Relaxed structures from a DFT study of Si on P's site at the In core of the 90° Shockley partial in InP (F-43m)

They can include metastable forms and reference structures, such as a clean host or a free molecule. Learned potentials proposed many of the starting structures, and made any amorphous part.

The defect in the dipole's cell (In288P287Si, charge -1), relaxed in r2SCAN:
576
Lattice="20.4103 -20.5032 0.021 22.9027 20.5032 -0.0398 0 0 16.707" pbc="T T T"
P 11.42 -10.672 0.022
P 21.137 -7.261 0.002
P 28.302 -7.265 0.002
In 8.961 -6.372 0.019
In 23.546 -6.398 0
In 30.701 -6.433 0.023
P 30.78 -3.866 0.009
P 37.693 -3.929 -0.001
P 8.865 -3.835 0.01
P 23.695 -3.836 -0.004
In 18.928 -2.985 -0.003
P 19.367 -0.452 -0.009
In 1.096 0.423 0.013
In 8.153 0.392 0.018
P 36.877 2.935 -0.008
P 22.074 2.99 -0.011
In 17.381 3.903 -0.004
In 24.489 3.866 -0.013
P 17.446 6.447 0.005
P 24.601 6.42 -0.007
P 31.885 6.36 0.038
In 19.835 7.284 -0.004
In 27.021 7.268 0
In 34.31 7.251 -0.007
P 12.651 9.795 -0.013
P 19.844 9.835 0.004
P 27.055 9.826 -0.007
In 15.044 10.627 0.032
In 22.239 10.696 -0.01
In 29.475 10.688 0.007
P 29.445 13.244 -0.018
P 22.184 13.253 -0.015
In 17.393 14.026 -0.004
In 24.59 14.111 -0.025
In 19.64 17.495 -0.032
P 3.504 -0.436 0.067
In 31.868 3.782 0.113
P 15.007 13.177 0.088
In 14.548 0.598 0.202
In 33.182 -3.088 0.287
P 33.927 -0.618 0.899
In 12.057 0.594 1.462
P 36 -0.627 1.744
P 12.759 -3.719 1.927
In 12.675 -6.295 2.029
P 30.05 -0.498 2.006
In 25.389 0.447 1.99
In 40.838 0.448 2.044
P 11.432 3.043 2.014
In 6.759 3.908 2.031
In 13.79 3.941 2.047
In 9.064 7.281 2.03
In 23.228 17.512 2.045
P 17.622 -17.506 2.089
In 20.037 -16.649 2.093
P 19.913 -14.094 2.093
P 27.078 -14.047 2.072
In 15.033 -13.266 2.097
In 22.321 -13.24 2.092
P 15.038 -10.688 2.092
P 22.285 -10.682 2.089
P 29.448 -10.677 2.078
In 31.858 -9.901 2.088
In 10.221 -9.766 2.118
In 17.465 -9.824 2.094
In 24.685 -9.821 2.088
P 31.844 -7.361 2.093
P 17.519 -7.257 2.099
P 24.72 -7.264 2.086
P 10.24 -7.187 2.105
In 19.944 -6.403 2.092
In 27.119 -6.422 2.085
P 27.226 -3.863 2.076
P 5.229 -3.806 2.096
P 20.1 -3.843 2.097
In 36.514 -3.14 2.102
In 22.523 -2.966 2.08
In 29.622 -3.039 2.094
In 7.659 -2.901 2.12
In 15.28 -2.929 2.06
P 15.914 -0.443 2.12
P 22.95 -0.425 2.058
In 4.794 0.421 2.112
In 18.283 0.424 2.108
P 4.397 2.976 2.066
P 18.512 2.983 2.084
P 25.711 2.994 2.062
In 35.546 3.72 2.08
In 28.164 3.827 2.072
In 20.901 3.855 2.084
P 35.509 6.316 2.068
P 21.009 6.413 2.086
P 28.245 6.393 2.081
P 13.844 6.477 2.083
In 30.679 7.242 2.132
In 16.247 7.263 2.094
In 23.408 7.284 2.084
P 16.247 9.809 2.116
P 23.44 9.843 2.082
P 30.709 9.82 2.096
In 18.637 10.663 2.094
In 25.851 10.705 2.079
P 18.585 13.215 2.095
P 25.817 13.265 2.068
In 20.972 14.087 2.075
In 28.236 14.14 2.069
P 20.838 16.642 2.057
P 22.822 20.055 2.055
In 34.225 -6.54 2.223
P 7.254 -0.366 2.271
P 33.034 2.883 2.25
P 34.166 -4.001 2.408
In 32.352 0.416 2.65
P 12.325 -0.417 3.856
In 28.83 0.43 4.038
In 37.081 0.425 3.995
In 11.648 -2.883 4.084
P 26.446 -0.438 4.13
P 39.555 -0.439 4.059
In 1.136 0.431 4.146
P 14.927 2.973 4.121
P 36.849 2.969 4.149
P 7.877 3.111 4.143
In 39.29 3.838 4.131
In 10.268 3.937 4.11
P 10.256 6.482 4.121
P 24.442 16.653 4.139
In 19.64 17.526 4.133
P 21.23 -17.519 4.179
In 23.636 -16.665 4.177
P 16.277 -14.105 4.179
P 23.506 -14.107 4.179
In 18.699 -13.248 4.179
In 25.899 -13.246 4.176
P 11.426 -10.684 4.196
P 18.678 -10.687 4.177
P 25.851 -10.693 4.177
In 28.25 -9.873 4.171
In 13.837 -9.766 4.172
In 21.091 -9.831 4.177
P 21.141 -7.271 4.175
P 28.247 -7.329 4.175
P 13.865 -7.184 4.151
In 30.66 -6.595 4.187
In 16.314 -6.364 4.183
In 23.544 -6.401 4.172
In 9.037 -6.231 4.189
P 30.641 -4.07 4.166
P 37.703 -3.904 4.204
P 16.436 -3.801 4.191
P 23.686 -3.844 4.167
P 9.071 -3.629 4.191
In 3.948 -2.982 4.175
In 18.9 -2.963 4.179
In 26.09 -2.985 4.162
P 3.54 -0.441 4.166
P 19.368 -0.432 4.237
In 14.719 0.398 4.195
In 21.795 0.438 4.178
P 29.358 2.948 4.183
P 22.091 2.99 4.166
In 17.313 3.83 4.163
In 24.507 3.86 4.155
P 17.411 6.39 4.181
P 24.62 6.422 4.164
P 31.881 6.351 4.243
In 34.313 7.235 4.164
In 12.653 7.286 4.169
In 19.805 7.251 4.173
In 27.038 7.286 4.165
P 12.641 9.828 4.175
P 19.831 9.807 4.177
P 27.084 9.854 4.163
In 15.05 10.612 4.212
In 22.226 10.681 4.17
In 29.506 10.741 4.173
P 22.178 13.238 4.163
P 29.513 13.32 4.155
In 17.394 14.044 4.189
In 24.582 14.099 4.154
In 31.851 3.774 4.332
P 15.026 13.153 4.265
In 8.359 0.59 4.386
In 32.927 -3.126 4.488
P 32.251 -0.637 5.126
In 10.846 0.59 5.651
P 30.173 -0.632 5.948
P 36.113 -0.504 6.136
In 40.82 0.431 6.145
In 29.582 -3.126 6.238
In 25.361 0.463 6.247
P 11.434 3.04 6.177
In 20.891 3.841 6.25
In 13.823 3.855 6.224
In 28.131 3.859 6.244
P 13.836 6.414 6.24
In 9.066 7.272 6.223
P 25.806 13.246 6.242
In 20.975 14.096 6.248
In 28.223 14.112 6.238
P 20.837 16.655 6.225
In 23.229 17.526 6.226
P 22.849 20.075 6.191
P 17.602 -17.518 6.261
In 20.025 -16.664 6.266
P 19.902 -14.105 6.27
P 27.08 -14.062 6.276
In 22.313 -13.255 6.269
In 15.074 -13.223 6.267
P 15.056 -10.657 6.255
P 22.276 -10.693 6.268
P 29.448 -10.681 6.262
In 31.852 -9.881 6.289
In 10.221 -9.763 6.28
In 17.482 -9.814 6.263
In 24.673 -9.827 6.261
P 17.533 -7.255 6.257
P 24.705 -7.272 6.264
P 31.843 -7.339 6.3
P 10.235 -7.179 6.275
In 27.107 -6.45 6.266
In 19.955 -6.402 6.262
In 12.675 -6.298 6.262
P 27.19 -3.896 6.262
P 5.204 -3.84 6.261
P 20.108 -3.847 6.256
P 12.746 -3.715 6.267
In 36.505 -3.051 6.276
In 22.529 -2.974 6.258
In 7.62 -2.921 6.259
In 15.249 -2.911 6.301
P 6.99 -0.437 6.305
P 22.958 -0.436 6.263
In 4.622 0.423 6.292
In 18.121 0.431 6.309
P 4.384 2.984 6.257
P 18.488 2.977 6.256
P 25.693 3.007 6.254
In 35.638 3.842 6.278
In 6.759 3.888 6.258
P 21.003 6.402 6.259
P 28.236 6.418 6.262
P 35.559 6.4 6.253
In 16.23 7.244 6.271
In 23.405 7.27 6.251
In 30.667 7.271 6.306
P 16.243 9.795 6.297
P 23.437 9.83 6.255
P 30.704 9.843 6.269
In 18.635 10.648 6.266
In 25.848 10.688 6.251
P 18.595 13.201 6.266
In 34.235 -6.532 6.368
P 15.663 -0.375 6.42
P 33.217 2.939 6.431
P 34.189 -3.988 6.485
In 33.838 0.463 6.823
P 10.579 -0.434 8.026
In 29.129 0.436 8.191
In 37.353 0.401 8.167
In 25.893 -13.2 8.348
P 25.87 -10.649 8.35
In 13.846 -9.8 8.35
In 28.276 -9.822 8.348
P 13.899 -7.232 8.325
In 16.337 -6.394 8.349
P 16.488 -3.841 8.346
In 26.101 -2.959 8.343
In 11.271 -2.902 8.258
P 19.369 -0.451 8.345
P 39.736 -0.456 8.273
P 26.644 -0.432 8.26
In 21.769 0.443 8.329
P 36.877 2.934 8.345
P 7.934 2.982 8.321
P 22.075 2.991 8.343
P 29.392 2.977 8.31
P 15.004 3.105 8.336
In 10.294 3.889 8.279
In 17.377 3.899 8.349
In 24.49 3.868 8.34
In 39.293 3.852 8.322
P 10.254 6.44 8.305
P 24.602 6.423 8.347
In 12.655 7.244 8.328
In 34.31 7.249 8.344
In 19.833 7.283 8.349
P 12.648 9.789 8.34
P 27.056 9.83 8.347
In 22.24 10.697 8.344
P 22.187 13.254 8.338
P 29.443 13.252 8.339
In 17.391 14.024 8.349
In 24.593 14.11 8.333
P 24.46 16.665 8.315
In 19.64 17.493 8.321
P 21.22 -17.522 8.358
In 23.623 -16.664 8.367
P 16.28 -14.092 8.36
P 23.511 -14.101 8.358
In 18.702 -13.239 8.36
P 11.422 -10.674 8.37
P 18.675 -10.677 8.358
In 21.09 -9.823 8.356
P 21.137 -7.261 8.356
P 28.301 -7.266 8.355
In 8.956 -6.362 8.367
In 23.545 -6.397 8.355
In 30.701 -6.434 8.376
P 30.779 -3.866 8.362
P 37.692 -3.93 8.352
P 8.853 -3.81 8.367
P 23.695 -3.836 8.35
In 3.973 -2.972 8.364
In 18.93 -2.985 8.351
P 3.534 -0.436 8.418
In 1.11 0.424 8.355
In 8.181 0.401 8.37
P 17.444 6.444 8.358
P 31.885 6.36 8.391
In 27.022 7.271 8.353
P 19.844 9.834 8.357
In 15.041 10.623 8.386
In 29.476 10.692 8.361
P 15.005 13.173 8.441
In 31.867 3.782 8.466
In 33.181 -3.089 8.64
In 14.538 0.591 8.552
P 33.926 -0.619 9.254
In 12.049 0.587 9.829
P 35.999 -0.628 10.097
P 12.759 -3.722 10.277
In 25.388 0.447 10.344
P 17.621 -17.506 10.44
In 20.036 -16.649 10.447
P 19.912 -14.094 10.444
P 27.08 -14.055 10.419
In 22.32 -13.24 10.443
P 15.038 -10.688 10.445
P 22.285 -10.682 10.441
P 29.448 -10.681 10.431
In 31.857 -9.902 10.442
In 17.465 -9.824 10.448
In 24.685 -9.822 10.444
P 31.844 -7.362 10.446
P 24.72 -7.265 10.441
P 10.239 -7.192 10.445
In 19.944 -6.404 10.446
In 27.119 -6.423 10.439
In 12.674 -6.298 10.379
P 27.226 -3.863 10.43
In 22.522 -2.966 10.434
In 29.622 -3.039 10.447
In 15.278 -2.926 10.412
P 30.05 -0.498 10.359
P 22.949 -0.426 10.412
In 40.836 0.447 10.385
P 4.396 2.972 10.429
P 11.429 3.037 10.369
P 18.509 2.983 10.437
P 25.71 2.993 10.415
In 35.546 3.72 10.432
In 28.164 3.826 10.425
In 6.759 3.898 10.385
In 13.788 3.937 10.403
In 20.899 3.855 10.437
P 35.509 6.315 10.421
P 21.008 6.412 10.439
P 28.245 6.392 10.434
P 13.842 6.474 10.437
In 9.065 7.277 10.388
In 16.245 7.26 10.447
In 23.407 7.283 10.438
P 23.44 9.842 10.435
P 30.708 9.819 10.447
In 18.636 10.661 10.447
In 25.851 10.705 10.435
P 18.585 13.214 10.447
P 25.816 13.264 10.426
In 20.971 14.086 10.429
In 28.235 14.139 10.434
P 20.837 16.641 10.41
In 23.228 17.512 10.404
P 22.821 20.054 10.386
In 15.032 -13.267 10.45
In 10.22 -9.77 10.462
P 17.518 -7.257 10.453
P 5.229 -3.806 10.466
P 20.1 -3.843 10.451
In 36.514 -3.14 10.455
In 7.66 -2.905 10.508
P 15.909 -0.44 10.471
In 4.789 0.417 10.497
In 18.279 0.425 10.46
In 30.678 7.241 10.484
P 16.246 9.807 10.469
In 34.225 -6.542 10.575
P 7.252 -0.366 10.582
P 33.034 2.883 10.603
P 34.165 -4.002 10.761
In 32.352 0.416 11.004
P 12.319 -0.43 12.213
In 37.084 0.425 12.346
In 11.637 -2.898 12.437
P 39.56 -0.438 12.408
In 28.83 0.429 12.391
P 21.224 -17.518 12.531
In 23.63 -16.659 12.539
P 16.277 -14.105 12.532
P 23.504 -14.103 12.53
In 25.903 -13.256 12.531
In 18.7 -13.248 12.532
P 11.424 -10.684 12.546
P 18.677 -10.687 12.531
P 25.853 -10.7 12.529
In 28.25 -9.875 12.524
In 13.835 -9.766 12.524
In 21.091 -9.832 12.53
P 21.14 -7.272 12.529
P 28.248 -7.331 12.528
P 13.862 -7.184 12.503
In 30.66 -6.595 12.541
In 16.31 -6.363 12.536
In 23.544 -6.402 12.526
In 9.04 -6.251 12.536
P 30.641 -4.07 12.519
P 16.433 -3.8 12.544
P 23.686 -3.845 12.52
P 9.082 -3.669 12.545
In 18.897 -2.964 12.532
In 26.09 -2.985 12.515
P 3.503 -0.446 12.517
P 26.446 -0.438 12.483
In 1.117 0.43 12.489
In 14.71 0.392 12.55
In 21.792 0.437 12.53
P 29.358 2.948 12.536
P 14.922 2.969 12.477
P 22.089 2.988 12.518
P 36.849 2.969 12.502
P 7.89 3.138 12.491
In 17.308 3.827 12.518
In 39.29 3.838 12.483
In 10.28 3.943 12.473
In 24.505 3.858 12.507
P 17.409 6.388 12.534
P 24.617 6.419 12.518
P 10.264 6.489 12.477
In 19.802 7.249 12.526
In 34.312 7.235 12.516
In 12.657 7.293 12.525
In 27.036 7.282 12.518
P 12.644 9.834 12.528
P 19.828 9.805 12.53
P 27.081 9.848 12.517
In 22.223 10.678 12.524
In 29.504 10.735 12.526
P 22.174 13.235 12.516
P 29.512 13.309 12.512
In 17.395 14.045 12.542
In 24.577 14.097 12.512
P 24.44 16.649 12.495
In 19.639 17.527 12.486
P 37.703 -3.902 12.557
In 3.947 -2.981 12.556
P 19.364 -0.433 12.588
P 31.881 6.351 12.596
In 15.053 10.615 12.565
P 15.027 13.155 12.618
In 8.314 0.617 12.733
In 31.851 3.773 12.685
In 32.927 -3.126 12.841
P 32.253 -0.636 13.48
In 10.813 0.586 13.996
P 30.174 -0.632 14.302
P 36.119 -0.502 14.491
In 40.818 0.431 14.5
P 11.437 3.036 14.538
P 22.843 20.076 14.545
P 17.599 -17.519 14.614
In 20.021 -16.664 14.62
P 19.902 -14.105 14.623
P 27.081 -14.076 14.63
In 22.314 -13.253 14.622
In 15.074 -13.222 14.621
P 15.054 -10.657 14.609
P 22.277 -10.692 14.621
P 29.448 -10.681 14.615
In 31.852 -9.88 14.643
In 10.221 -9.769 14.634
In 17.48 -9.814 14.617
In 24.676 -9.83 14.613
P 17.53 -7.255 14.609
P 24.706 -7.275 14.617
P 10.236 -7.189 14.63
In 27.108 -6.451 14.619
In 19.953 -6.403 14.615
In 12.671 -6.298 14.616
P 5.212 -3.866 14.616
P 27.19 -3.896 14.615
P 20.106 -3.847 14.609
P 12.743 -3.718 14.623
In 29.583 -3.126 14.592
In 22.527 -2.975 14.611
In 36.506 -3.05 14.63
In 7.638 -2.892 14.613
Si 6.99 -0.428 14.64
P 22.956 -0.437 14.616
In 4.626 0.415 14.642
In 25.36 0.462 14.6
P 4.365 2.984 14.61
P 18.485 2.975 14.609
P 25.692 3.005 14.607
In 20.888 3.838 14.602
In 35.638 3.843 14.632
In 6.753 3.863 14.623
In 13.819 3.859 14.58
In 28.13 3.857 14.598
P 13.84 6.418 14.594
P 20.999 6.398 14.612
P 28.234 6.415 14.615
P 35.558 6.402 14.607
In 16.232 7.246 14.625
In 9.062 7.271 14.577
In 23.401 7.264 14.604
P 23.429 9.821 14.609
P 30.703 9.838 14.623
In 18.636 10.649 14.619
In 25.84 10.676 14.605
P 18.594 13.201 14.619
P 25.794 13.228 14.596
In 20.974 14.096 14.601
In 28.207 14.1 14.593
P 20.833 16.655 14.578
In 23.225 17.526 14.579
P 31.844 -7.337 14.653
In 34.235 -6.531 14.721
In 15.242 -2.913 14.654
In 18.118 0.429 14.662
In 30.666 7.268 14.66
P 16.244 9.797 14.651
P 34.189 -3.987 14.838
P 15.661 -0.376 14.774
P 33.218 2.939 14.785
In 33.841 0.463 15.176
P 10.581 -0.432 16.398
In 29.129 0.436 16.545
In 37.358 0.402 16.525
In 11.267 -2.892 16.613
P 39.742 -0.453 16.634
P 26.644 -0.431 16.614
In 10.293 3.901 16.631
P 21.214 -17.522 16.712
In 23.617 -16.659 16.712
P 16.281 -14.092 16.714
P 23.509 -14.096 16.713
In 18.703 -13.239 16.713
In 25.896 -13.203 16.697
P 18.676 -10.677 16.711
P 25.871 -10.651 16.704
In 13.845 -9.799 16.705
In 21.091 -9.823 16.709
In 28.276 -9.822 16.7
P 13.896 -7.231 16.68
In 16.335 -6.394 16.703
P 16.486 -3.841 16.699
In 3.974 -2.966 16.693
In 26.101 -2.959 16.696
In 21.768 0.442 16.683
P 7.942 2.997 16.696
P 29.392 2.977 16.664
P 15.009 3.112 16.689
In 39.293 3.852 16.677
P 10.259 6.451 16.658
In 12.659 7.251 16.68
P 24.458 16.665 16.666
